DFT results

When Co2Zn2O2TeSe in P3m1 (superlattice period 1 + 1) is calculated with DFT-PBEsol, the spin polarization ratio near the Fermi energy is -78.60 % and the largest local spin magnetic moment μ_spin is 2.291 Bohr magnetons.

When VGeSe4 in P-3m1 (superlattice period 1 + 1) is calculated with r2SCAN+rVV10, the spin polarization ratio near the Fermi energy is 57.38 % and the largest local spin magnetic moment μ_spin is 1.393 Bohr magnetons.

When Bi2FeRuO6 in R3 (superlattice period 1 + 1) is calculated with DFT (r2SCAN), the spin polarization ratio near the Fermi energy is -7.53 % and the largest local spin magnetic moment μ_spin is 3.925 Bohr magnetons.